Calculated properties

NiTi in P31m, -1% uniaxial strain along [0001] by DFT (r2SCAN) (remark: doubtful: the average over energy may be far from the value at the Fermi level itself, and can even change the other way) => electronic DOS in a window of about ±0.4 eV centered on the Fermi energy 0.930 states/eV per atom
TaW3S8 in P-6m2 by GFN1-xTB (tight binding) (remark: doubtful: it relaxed to a cell whose proportions differ from the given one's by over 8%) => electronic DOS in a window of about ±0.4 eV centered on the Fermi energy 0.287 states/eV per atom, G_Hill 29.96 GPa, E_VRH 77.46 GPa, C11 190.8 GPa, C12 42.97 GPa, C13 14.37 GPa
Ti3O in R32, at 4 GPa by GFN1-xTB (tight binding) => electronic DOS in a window of about ±0.4 eV centered on the Fermi energy 3.007 states/eV per atom
MnAu2Ga in Pmmm by hybrid DFT (HSE06) => electronic DOS in a window of about ±0.4 eV centered on the Fermi energy 0.282 states/eV per atom, largest single-site spin moment (m_max) 4.386 Bohr magnetons